Computed values

zircon (ZrSiO4), P on the Si site (P_Si), q = -1, point group Cs
functional: HSE06 at r2SCAN's lattice
mean distance from P to 3 O neighbours (for the defect's P): 1.577 Å